compound & case & functional & remark & Arrhenius activation energy of molecular desorption (250 °C) [eV] & log10 of the rate constant of molecular desorption in s⁻¹ (150 °C) & log10 of the rate constant of molecular desorption in s⁻¹ (250 °C) & log10 of the rate constant of molecular desorption in s⁻¹ (350 °C) & log10 of the rate constant of molecular desorption in s⁻¹ (450 °C) \\
\hline
amorphous SiO$_2$ with 4.1 OH/nm² & p-toluidine adsorbed, 1.45 nm² cell & transition-state theory on HSE06-D3(BJ)//r²SCAN+rVV10 & not checked against measurements; one patch of a glass that a learned potential made; the slab has a lower form & 1.18 & 4.5 & 7.2 & 9.0 & 10.3 \\